DFT results

compound & space group & case & theory & remark & result \\
\hline
single La impurity atom in H-free SiOC glass with 9% C & - & charge +1, Fermi level at mid-gap, mean over cells' lowest sites & r²SCAN+rVV10 on r²SCAN geometries & not checked against measurements; the glass is a bond-switching model & E$_{sol}$ vs. bulk La -2.26 eV; E$_{sol}$ (ref. free La atom) -6.48 eV \\
Co & Fm$\bar{3}$m & one hydrogen atom captured by a single vacancy, ferromagnetic, H next to 5 Co, including the vacancy's formation, H taken from H2 gas & PBEsol on rescaled RPBE geometries & not checked against measurements & solution energy without ZPE correction 1.66 eV; solution energy including RPBE zero-point energy 1.66 eV \\
AlRu & Pm$\bar{3}$m & carbon trapped by the aluminum vacancy, C next to 4 Ru and 1 Al, including the vacancy's formation, C taken from diamond, removed Al referred to the pure element & RPBE on rescaled r²SCAN geometries & not checked against measurements & solution energy without ZPE correction 3.65 eV \\
Ta & Im-3m & interstitial F, most stable site, F next to 6 Ta, F taken from F2 gas & RPBE on rescaled r²SCAN geometries & not checked against measurements & solution energy without ZPE correction -1.00 eV; ZPE-corrected solution energy (ZPE from r2SCAN) -0.97 eV \\
hydrogenated amorphous silicon, with 10% H (modelled as H12Si108) & - & one CH4 molecule, at one cell's lowest site, centred 2.86 Å from the nearest atom of the undisturbed glass, closest contact H to Si 2.41 Å & r²SCAN on r²SCAN+rVV10 geometries & not checked against measurements; a learned potential made the glass & incorporation energy relative to the isolated gas species (negative if bound) 1.03 eV \\
normal-density amorphous SiO$_{2}$ generated by bond switching & - & one triplet O2 molecule, at one cell's lowest site, centred 2.81 Å from the nearest atom of the undisturbed glass, closest contact O to O 2.87 Å & rev-vdW-DF2 on r²SCAN+rVV10 geometries & not checked against measurements; the glass is a bond-switching model; the search can miss sites where the gas takes an electron or reacts; a structure isn't fully relaxed & incorporation energy relative to the isolated gas species (negative if bound) -0.21 eV \\
organosilicate glass (SiCOH) with one methyl group to three Si (modelled as Si30C10O55H30) & - & one He atom, at one cell's lowest site, centred 2.87 Å from the nearest atom of the undisturbed glass, closest contact He to H 2.88 Å & PBE0-D3(BJ) on r²SCAN+rVV10 geometries & not checked against measurements; the glass is a bond-switching model & incorporation energy relative to the isolated gas species (negative if bound) -0.05 eV \\
Al$_{2}$Cu & I4/mcm & Cr$_{\mathrm{Al}}$ defect & RPBE on r²SCAN geometries & not checked against measurements & dissolution energy of Cr with elemental bulk Cr and Al as reference states 0.80 eV \\
NiSi & Pnma & Ag$_{\mathrm{i}}$ defect & DFT (r2SCAN) & not checked against measurements; it pushes an atom of Ni off its site & impurity formation energy of Ag with μ_Ag = E$_{bulk}$(Ag) 2.83 eV \\
interstitial Ti in amorphous Ta$_{4}$N & - & relaxed from the largest voids, mean over sites & DFT (r2SCAN) & not checked against measurements; a learned potential made the glass & E$_{sol}$ vs. bulk Ti -0.27 eV \\
TiAlN2 & I41/amd & Sn on Al's site, an ordered alloy & optB86b-vdW on r²SCAN geometries & not checked against measurements & dissolution energy of Sn with elemental bulk Sn and Al as reference states 5.58 eV \\
single Na interstitial in low-density amorphous SiO$_{2}$ & - & charge 0, mean over cells' lowest sites & PBEsol on r²SCAN geometries & not checked against measurements; the glass is a bond-switching model; charge or spin leaves the guest in some cells & E$_{sol}$ vs. bulk Na 0.75 eV; E$_{sol}$ (ref. free Na atom) -0.41 eV \\
AlCTi$_{2}$ & P6$_{3}$/mmc & Ag$_{\mathrm{C}}$ defect & optB86b-vdW on r²SCAN geometries & not checked against measurements & solution energy of Ag relative to bulk Ag and diamond 4.44 eV \\
an extra Cu atom in hydrogenated amorphous silicon carbonitride (SiCN:H) with 21% H & - & charge 0, mean over cells' lowest sites & HSE06 on r²SCAN geometries & not checked against measurements; the glass is a bond-switching model; charge or spin leaves the guest in some cells; the guest binds to a flaw of the glass in some cells; the glass settled further in some cells & E$_{sol}$ (ref. free Cu atom) -2.39 eV \\
amorphous HfSiO4 & - & one H2O molecule, at one cell's lowest site, centred 2.5 Å from the nearest atom of the undisturbed glass, closest contact H to O 1.63 Å & PBE0-D3(BJ) on r²SCAN+rVV10 geometries & not checked against measurements; a learned potential made the glass; for the intact gas, which may also react with the glass & incorporation energy relative to the isolated gas species (negative if bound) -1.18 eV \\
CTa$_{2}$ & P$\bar{3}$m1 & H$_{\mathrm{i}}$ defect, most stable site, H taken from H2 gas & PBEsol on rescaled r²SCAN geometries & not checked against measurements & solution energy without ZPE correction -0.48 eV; ZPE-corrected solution energy (ZPE from r2SCAN) -0.44 eV \\
interstitial Cu in amorphous Al$_{2}$SiO$_{5}$ & - & charge +2, Fermi level at mid-gap, mean over cells' lowest sites & DFT (r2SCAN) & not checked against measurements; a learned potential made the glass & E$_{sol}$ vs. bulk Cu 2.87 eV; E$_{sol}$ (ref. free Cu atom) -1.03 eV \\
interstitial Sb in amorphous Si$_{3}$N$_{4}$ & - & charge +3, Fermi level at mid-gap, mean over cells' lowest sites & r²SCAN+rVV10 on r²SCAN geometries & not checked against measurements; a learned potential made the glass; the guest binds to a flaw of the glass in some cells & E$_{sol}$ vs. bulk Sb 4.81 eV; E$_{sol}$ (ref. free Sb atom) 2.02 eV \\
Si$_{2}$Ti & Fddd & Mo$_{\mathrm{i}}$ defect & DFT (r2SCAN) & not checked against measurements; it pushes an atom of Ti off its site & impurity formation energy of Mo with μ_Mo = E$_{bulk}$(Mo) 2.64 eV \\
interstitial Ga atom in porous organosilicate glass (SiCOH) with two methyls per three Si atoms & - & charge 0, mean over cells' lowest sites & PBEsol on r²SCAN geometries & not checked against measurements; the glass is a bond-switching model & E$_{sol}$ vs. bulk Ga 2.62 eV; E$_{sol}$ (ref. free Ga atom) -0.45 eV \\
Si$_{32}$P$_{4}$O$_{74}$ model of phosphosilicate glass with one phosphorus atom per eight silicon atoms & - & one CH4 molecule, at one cell's lowest site, centred 2.99 Å from the nearest atom of the undisturbed glass, closest contact H to O 2.53 Å & r²SCAN on r²SCAN+rVV10 geometries & not checked against measurements; the glass is a bond-switching model & incorporation energy relative to the isolated gas species (negative if bound) -0.03 eV \\
Al$_{2}$Pt & Fm$\bar{3}$m & nitrogen trapped by the aluminum vacancy, N next to 4 Al, one Pt atom moved from its own site to a site of Al, including the vacancy's formation, N taken from NH3 with release of H2, removed Al referred to the pure element & PBEsol on rescaled r²SCAN geometries & not checked against measurements & solution energy without ZPE correction 3.69 eV; ZPE-corrected solution energy (ZPE from r2SCAN) 3.26 eV \\
amorphous-phase HfO$_{2}$ & - & one N2 molecule, at one cell's lowest site, centred 1.87 Å from the nearest atom of the undisturbed glass, closest contact N to O 2.36 Å & PBE0-D3(BJ) on r²SCAN+rVV10 geometries & not checked against measurements; a learned potential made the glass; bonds of the glass change; for the intact gas, which may also react with the glass & incorporation energy relative to the isolated gas species (negative if bound) 1.46 eV \\
Al$_{3}$Ti & I4/mmm & Mo$_{\mathrm{Ti}}$ defect & optB86b-vdW on r²SCAN geometries & not checked against measurements & dissolution energy of Mo with elemental bulk Mo and Ti as reference states 0.20 eV \\